First-principles data

We ran GGA-PBEsol on fluorite CdF2 (Fm-3m) (+2.4% biaxial strain in the (001) plane, other dimensions held) and found that its total energy per atom referenced to zero strain is 9.912 meV atom⁻¹ and its average in-plane stress (σ_xx + σ_yy)/2 (tensile > 0) is 5.513 GPa.
When InBNAs (R3m) is calculated with r²SCAN, the theoretical density is 6.526 g/cm³, the mean NN distance is 1.969 Å, the lattice parameter a is 2.761 Å, the lattice constant c is 24.81 Å and the mean distance between the boron site and the 3 closest atoms is 1.638 Å.